DFT results

Within r²SCAN+U (U by linear response), hausmannite (Mn3O4) (element: Mn) is found to have a r2SCAN+U band gap (on-site term only, from r2SCAN linear response) of 1.73 eV. K2CrSe2 in Immm (element: Cr) was studied in r²SCAN+U (U by linear response), where its r2SCAN+U band gap (on-site term only, from r2SCAN linear response) equals 2.28 eV.